CdCuSb (F-43m): calculated and measured properties

Lattice constant a
- calculated, DFT (PBEsol): 6.254 Å
- calculated, r2SCAN meta-GGA: 6.31 Å
- calculated, DFT (PBE): 6.375 Å
- lab: 6.262 Å (cubic fluorite-like)
- lab: 6.275 Å (cubic)
- lab: 6.26 Å (C1)